Simulation summary

When Sr6Ge2OS (P2_1/c, #14) is calculated with HSEsol, the formation enthalpy is -1.35 eV atom⁻¹. We ran r²SCAN+rVV10 on Ta4Nb3Te14 (C2/m, #12) and found that its magnetic moment per atom is 0.00 μ_B/atom. We ran DFT (r2SCAN) on Fe4SiBi2 (I4/mcm, #140) and found that its ρ_calc is 9.34 g cm⁻³, its E_coh is 3.76 eV atom⁻¹ and its N(EF) is 0.714 per eV per atom. When Gd2IrO6 (P2/c, #13) is calculated with DFT (r2SCAN), the B0 is 156 GPa. We ran DFT (r2SCAN) on the (010) surface of TlW2O6 (Cmmm, #65) and found that its work function is 2.23 eV. We ran hybrid DFT (HSE06) on Ra2MgO2F2 (I4/mmm, #139) and found that its calculated band gap Eg is 4.19 eV. We ran DFT (r2SCAN) on the (11-20) surface of Na3AgY4CdF18 (P3, #143) and found that its surface energy is 0.70 J m-2. When Hf3NbCo8 (R3m, #160) is calculated with DFT (r2SCAN), the maximum local moment m_max is 1.45 Bohr magnetons, the spontaneous magnetization is 0.67 T, the absolute value of the spin polarization at EF is 29 % and the min(E_non-FM) − EFM is 11 meV per magnetic atom. When Ti2Mo3N6 (P6_3/mcm, #193) is calculated with DFT (r2SCAN), the formation enthalpy is -1.08 eV atom⁻¹. We ran DFT (r2SCAN) on Mg7Cu8CdP8 (Pm, #6) and found that its B0 is 100 GPa. We ran DFT (r2SCAN) on the (001) surface of RbLiO (P4/nmm, #129) and found that its ionisation energy I at the semilocal level is 1.30 eV and its semi-local DFT electron affinity (EA) is 0.26 eV. When KNaLa2O4 (Pmma) is calculated with DFT (r2SCAN), the formation enthalpy is -2.83 eV atom⁻¹.